Simulation summary

With r2SCAN+D3(BJ), we obtain for sudovikovite (PtSe2) (uniaxial strain ε = +1.5% along [11-20]) an electronic DOS in a window of about ±0.2 eV centered on the Fermi energy of 0.172 states/eV per atom, a mean Fermi speed of 3.510 10⁵ m/s, an energy relative to the unstrained structure of 1.912 meV atom⁻¹ and an applied uniaxial stress (σ > 0 for tension) of 1.893 GPa. With PBEsol+D3(BJ), we obtain for H5NI2 (Imm2) a ΔEf of -0.67 eV atom⁻¹. Calculations on KYRuH6 (F-43m) with N12 yield an electron effective mass m* of 0.73 m_0. Calculations on ordered In0.5Al2.5N2As (R3) (+2.4% biaxial strain parallel to (0001)) with GGA-PBEsol yield a static dielectric constant κ of 14.3.